According to r2SCAN+rVV10, a (110) slab of tetragonal Ti2Ag5 (space group No. 139) (film thickness 6.1 Å) (remark: doubtful: it includes the strain energy of another functional's geometry) has a surface formation energy of 1.70 J/m^2.